Calculated properties

Within RPA@r2SCAN, TiCuAg3Al in Amm2 is found to have a formation energy of 0.0 eV atom⁻¹.